LaNa₂SbTe₂S₂ in No. 10 / HSE06 (remark: doubtful: the cell and its end members may not have kept one structure) / mixing enthalpy with respect to P2/m Na₂LaSbTe₄ and P2/m Na₂LaSbS₄ 20.05 meV/atom